crystal; space group; system; method; remark; ionization potential [eV]
PdSe4Sn; P2/m, monoclinic; isolated sheet, 3L; TM; -; 5.39
AlO2Rb (110) surface; I-42d, tetragonal; 7.9 Å thick layer; HSE12s; -; 5.84
O8Sr3V2 (100) surface; C2, monoclinic; 13.1 Å thick layer; r2SCAN meta-GGA; -; 5.92
Na2NbO4Tl (100) surface; I-42m, tetragonal; 11.8 Å thick layer; DFT (PBEsol); -; 6.22
AlIn4P2Sb3 (100) surface; C2, monoclinic; 14.6 Å thick layer; HSE06 hybrid DFT; -; 4.50
Cd3Se2Te (010) surface; Cc, monoclinic; 11.4 Å thick layer; HISS; -; 6.31
CsF5Rb4 (100) surface; C2/m, monoclinic; 17.4 Å thick layer; HSE06 hybrid DFT; -; 6.46
AgSbS2; Pnma; (100) surface, 9.3 Å film; r2SCAN meta-GGA; -; 5.75
Br2S2Zr; -; V_{S}^{0} defect (site 1 of 2) in a sheet, calculated in a cell of 30 atoms; HSE06 hybrid DFT; doubtful; 6.94
Cl6NbRb (11-20) surface; R-3m, rhombohedral; 14.4 Å thick layer; r²SCAN+rVV10; -; 7.58
S2TeZn3 (100) surface; Imm2, orthorhombic; 9.9 Å thick layer; DFT-LDA; -; 5.91
Cl2CsFHg (010) surface; P21/m, monoclinic; 11.2 Å thick layer; optB88-vdW; -; 6.42
Br2Cl4Rb2Zr (101) surface; I4/m, tetragonal; 11.9 Å thick layer; HSE06 hybrid DFT; -; 7.54
Fe4ScSi2 (001) surface; P42/mnm, tetragonal; 3.7 Å thick layer; HISS; doubtful; 4.56
BeZnS2; Pmn21; (110) surface, 9.7 Å film; rev-vdW-DF2+U; -; 5.73
As2O6Ra (10-11) surface; P-31m, trigonal; 13.9 Å thick layer; DFT (PBEsol); -; 6.56